According to r2SCAN+rVV10, ZnTi4Se8I (space group R3m) has an average volume per atom of 31.8 A^3/atom.

At the HSE06 level, Ba2HoGaSe5 (space group P-1) shows an average volume per atom of 29.7 A^3/atom.

At the r2SCAN+U level, K2LaSb3O10 (space group P23) shows an average volume per atom of 14.0 A^3/atom.

At the r²SCAN level, KLa3Hf4Sb2Te2O24 (space group P-3) shows an average volume per atom of 14.8 A^3/atom.

According to r2SCAN+rVV10, monoclinic KNbTe<sub>2</sub> (space group Cm) has an average volume per atom of 29.0 A^3/atom.

According to r²SCAN, hexagonal ScBeAlSiC<sub>3</sub> (space group P6<sub>3</sub>mc) has an average volume per atom of 10.4 A^3/atom.

At the r²SCAN level, cubic Th<sub>3</sub>Ni<sub>3</sub>Sb<sub>4</sub> (space group I-43d) shows an average volume per atom of 22.3 A^3/atom.

At the r2SCAN+rVV10 level, monoclinic Rh<sub>2</sub>SnAs (space group P2<sub>1</sub>) shows an average volume per atom of 16.9 A^3/atom.

At the r²SCAN level, Sc2HfO5 (space group Cmcm) shows an average volume per atom of 13.4 A^3/atom.

According to r2SCAN+U, TiTaVO6 (space group P42nm) has an average volume per atom of 10.9 A^3/atom.

According to HSEsol, monoclinic Zn<sub>2</sub>Al<sub>2</sub>Se<sub>5</sub> (space group P2<sub>1</sub>) has an average volume per atom of 23.5 A^3/atom.

According to LDA, orthorhombic Nb<sub>3</sub>IrB<sub>4</sub> (space group Pmmm) has an average volume per atom of 10.6 A^3/atom.